First-principles data

| Compound | System | Functional | Remark | C 1s binding energy (referenced to the vacuum level of the adsorbate-free surface, calibrated to one measured line) [eV] |
|---|---|---|---|---|
| amorphous SiO₂ bearing 4.1 OH groups per square nanometer | C atom (in a molecule with no bond to the surface; bonded to 2 C and S) of intact adsorbed PhSH, at a coverage of 0.69/nm² | PBEsol ΔSCF on r2SCAN+rVV10 geometries | its lab check passed, but had no case like this; one small patch, and a learned potential made the glass; the surface is metastable, as it has a lower form | 290.64 |